{"formula": "amorphous InGaZnO4 cooled from the melt at 3 K/ps", "case": "H atom (of a hydroxyl; nearest O at 0.983 and 1.95 Å; its O has Ga at 1.84 Å (which has 4 O), Zn at 2.02 Å (5 O)) at interstitial H (charge +1; as a hydroxyl; nearest metals Ga at 2.4 Å, Zn at 2.5 Å, In at 2.9 Å, Zn at 3.0 Å and Ga at 3.3 Å)", "xc": "HSE06 on r2SCAN geometries", "remark": "such values missed their lab check, which had only other elements; a learned potential made the glass", "²H quadrupolar coupling constant (C_Q) [MHz]": 0.238, "EFG tensor asymmetry": 0.10}